aqueous [Mn(NH3)6]²⁺, octahedral, sextet
functional: B3LYP-D4/C-PCM with 12 explicit outer waters
⟨r(Mn–NH₃)⟩: 2.300 angstrom
hydrogen-bond number NHB (donor: solute, acceptor: outer waters): 5
hydrogen-bond number NHB (donor: outer waters, acceptor: solute): 0.00

[Mn(NH3)(OH)(H2O)4]²⁺ complex in water, octahedral coordination, spin multiplicity 5
functional: B3LYP-D4/C-PCM with 12 explicit outer waters
remark: a structure keeps a stray imaginary mode
⟨r(Mn–NH₃)⟩: 2.065 angstrom
mean Mn–OH bond distance: 1.851 angstrom
Mn–water bond distance (avg.): 2.120 angstrom
hydrogen-bond number NHB (donor: solute, acceptor: outer waters): 8
hydrogen-bond number NHB (donor: outer waters, acceptor: solute): 4